Calculated properties

With ωB97X-D3(BJ), we obtain for the gas-phase formation of TiHI3 and GeH3I from TiI4 and GeH4 via ligand exchange a length of the reacting Ti–I bond in the first reactant of 2.49 Å, a Mayer bond order (MBO) of the reactive Ti–I bond in the first reactant of 1.33, a Hirshfeld atomic charge on titanium in reactant 1 of 0.17 e, a separation between the Ge and H atoms of the second reactant's reacting bond of 1.53 Å, a Ge–H Mayer bond order in the second reactant (reacting bond) of 0.96 and a q$_{Hirshfeld}$(Ge) in reactant 2 of 0.24 e.
Calculations on the pre-reactive complex for gas-phase ligand exchange between TiH$_{2}$I$_{2}$ and AlH$_{3}$ to form TiH$_{3}$I and AlH$_{2}$I (spin multiplicity 1) with ωB97X-D3(BJ) yield a scissile Ti–I bond distance of 2.53 Å, a Ti-I Mayer bond order (bond broken by the reaction) of 1.23, a scissile Al–H bond distance of 1.70 Å, an Al-H Mayer bond order (bond broken by the reaction) of 0.57, a Ti-H internuclear distance for the bond formed in going from reactants to products of 1.88 Å and a Mayer bond order (MBO) of the Ti–H bond created during the reaction of 0.41.